GGA-PBEsol run on HfFeGe [P-62m], -3% biaxial strain in the (10-10) plane, other dimensions held (remark: doubtful) finished: ΔE vs. the undeformed cell = 38.92 meV per atom
optB88-vdW run on Se3O4 [Pmmm, #47] finished: density of electronic states g(E) within roughly 0.4 eV on either side of the Fermi level = 0.171 states/eV per atom
MACE-MPA-0 (machine-learned potential) run on SrHfO3 [Cmcm], +1% uniaxial strain along [100] finished: V/N = 14 A^3/atom
rSCAN run on CdGe2SiS5 [Cm] finished: computed smallest direct gap = 1.090 eV
GGA-PBE run on NiIr [Fd-3m] finished: total magnetic moment per atom = 0.5 μB per atom
GGA-PBEsol run on nickel cobalt boride Ni3CoB4 [Pm, #6] finished: ρ = 7.416 g/cm³, average nearest-neighbour interatomic distance = 1.943 angstrom, lattice constant a = 3.901 angstrom, lattice parameter b = 2.962 angstrom, lattice constant c = 5.391 angstrom, conventional unit cell angle β = 90.41 degrees
r²SCAN run on δ-titanium dihydride finished: density of electronic states g(E) within roughly 0.2 eV on either side of the Fermi level = 0.549 states/eV per atom, mean carrier speed at the Fermi energy = 1.991 10⁵ m/s
GGA-PBEsol run on RuCuAl intermetallic [Fmmm, #69] finished: lattice constant a = 4.634 angstrom, lattice parameter b = 7.652 angstrom, lattice constant c = 8.962 angstrom, ρ = 8.009 g/cm³, average nearest-neighbour interatomic distance = 2.364 angstrom, minimum first-shell distance around Ru = 2.339 angstrom
r²SCAN run on Ag3Pd3Sn2 intermetallic [Pm, #6], at the lattice parameters of Ag3Cu3Sn2 finished: density of electronic states g(E) within roughly 0.2 eV on either side of the Fermi level = 0.313 states/eV per atom
vdW-DF-C09 run on InSb3S6 [R3m] finished: hole effective mass (harmonic mean over directions) = 0.423 mₑ
GGA-PBEsol run on calcium magnesium arsenide CaMg2As2 [P-3m1, #164] finished: electron effective mass = 0.36 mₑ
MACE-MPA-0 (machine-learned potential) run on lithium tantalum niobium oxide Li2TaNbO6 [Pmm2, #25] finished: E_f = -2.7 eV atom⁻¹
r²SCAN run on BaAgMnF6 [Cc] finished: total magnetic moment per atom = 0.4 μB per atom
revPBE run on Al2PAs [R-3m, #166], biaxial ε∥ = +1%, (0001) plane finished: V/N = 18 A^3/atom
PBE+D3(BJ) run on TiSn2S6 [P-3m1], +1.2% biaxial strain in the (0001) plane finished: V/N = 21 A^3/atom
GGA-PBE run on indium gallium aluminum antimonide InGa5AlSb7 [R3m, #160] finished: E_f = -0.1 eV atom⁻¹
HSE06@PBE run on SnGe3O8 [Cmmm, #65] finished: computed Eg = 2.6 eV
r²SCAN run on Sc2Se2Te, sheet, +3.6% biaxial strain in its plane finished: computed Eg = 1.7 eV
LDA run on cubic perovskite VPbO3 finished: computed Eg = 0.0 eV
GFN1-xTB (tight binding) run on zinc-blende cuprous chloride, uniaxial strain ε = +3% along [110] finished: softest optical mode frequency at q = 0 (negative if unstable) = 210.2 cm⁻¹
GGA-PBEsol run on Ga6P4SbAs [Cm] finished: softest optical mode frequency at q = 0 (negative if unstable) = 63.62 cm⁻¹
r²SCAN run on Co2CuPtAl4 [P1], +0.8% uniaxial strain along [001] finished: density of electronic states g(E) within roughly 0.2 eV on either side of the Fermi level = 0.648 states/eV per atom, ΔE vs. the undeformed cell = 0.499 meV per atom, uniaxial stress (+ tensile, − compressive) = 1.587 GPa
PBE+D3(BJ) run on SnSSe [P-3m1], -2.4% biaxial strain in the (0001) plane, other dimensions held (remark: doubtful) finished: mean clamped-ion dielectric constant = 10.46
GGA-PBEsol run on CoAgAl2 intermetallic [P4/mmm, #123], uniaxial strain ε = -1% along [001] finished: lattice constant a = 2.861 angstrom, lattice constant c = 6.631 angstrom, ρ = 6.753 g/cm³, average nearest-neighbour interatomic distance = 2.538 angstrom, minimum first-shell distance around Ag = 2.797 angstrom, longest Ag bond length in the first coordination shell = 2.861 angstrom